Simulation summary

Sc4RhAl [F-43m]
functional: r²SCAN
second-order elastic constant C11: 138 GPa
second-order elastic constant C12: 54.5 GPa
second-order elastic constant C44: 30.4 GPa

NbRhSi [Pnma, #62]
functional: r²SCAN
second-order elastic constant C11: 374 GPa
second-order elastic constant C12: 185 GPa
second-order elastic constant C13: 143 GPa
second-order elastic constant C22: 344 GPa
second-order elastic constant C23: 178 GPa
second-order elastic constant C33: 424 GPa